First-principles data

r2SCAN run on InCu3Au4Sn4(100) (space group C2/m), 6.6 Å film finished: mean nearest-neighbour distance = 2.741 Å, extent of the slab's atomic coordinates along the surface normal = 4.105 Å, minimum nearest-neighbour distance = 2.657 Å
PBEsol run on GaP (space group R-3m), neutral interstitial hydrogen atom, 28-atom cell, P-rich finished: energy of formation = 1.6 eV
r2SCAN run on Ti3TaNb (space group C2/m), (110) surface, 12.8 Å film finished: near-Fermi-level density of states (DOS, window half-width ≈ 0.2 eV) = 1.452 states/eV per atom
rVV10 run on InSbSe4 (space group P2/m), Br substituting for Se (next to 2 In, 1 Sb and 1 Se), 1 in 16 finished: near-Fermi-level density of states (DOS, window half-width ≈ 0.4 eV) = 0.565 states/eV per atom
PBEsol run on YPdBi2 (space group P4/nmm), (100) surface, 9.2 Å film finished: mean nearest-neighbour distance = 2.872 Å, extent of the slab's atomic coordinates along the surface normal = 7.855 Å, minimum nearest-neighbour distance = 2.718 Å
SevenNet-0 (machine-learned potential) run on GePtO4 (space group Cmmm) finished: volume per atom = 11 Å³/atom
HSE06 run on Ga5Al2Sb7 (space group Cm), indium atom occupying a gallium lattice site (site 5 of 5), 1 in 15 finished: ΔE_sub = 0.1 eV
PET-OMat-S (machine-learned potential) run on Ga6PAs4Sb (space group Cm), neutral arsenic on the gallium site (site 6 of 6), 36-atom cell, from the pure elements finished: energy of formation = 1.7 eV
r2SCAN run on Sc3AlN2 (space group P6_3/mmc), sulfur atom occupying a nitrogen lattice site, 1 in 16 finished: ΔE_sub = 1.3 eV
TM run on B2PSb(11-20) (space group R3m), 3.5 Å film finished: ionization potential (IP) = 5.4 eV
r2SCAN+SOC run on AuAgSn2(001) (space group P2_1/m), 21.1 Å film finished: E_vac − EF = 4.2 eV
HSE06 run on Pd2P (space group Cmc21) finished: near-Fermi-level density of states (DOS, window half-width ≈ 0.4 eV) = 0.238 states/eV per atom
PBEsol run on SrCo2Sb2(101) (space group I4/mmm), 8.0 Å film finished: near-Fermi-level density of states (DOS, window half-width ≈ 0.2 eV) = 0.901 states/eV per atom, degree of spin polarisation around EF = 0.24 %, maximum local spin moment = 0.508 μ_B
HSE06+D3 run on Sn3SiAs4S4 (space group P1) finished: calculated band gap = 1.6 eV
r2SCAN+rVV10 run on Sr2NiCu3Si2 (space group P3m1) finished: enthalpy of formation = -0.4 eV atom⁻¹
PBEsol run on Sr2Mg2GaSn (space group Pmc2_1) finished: calculated band gap = 0.0 eV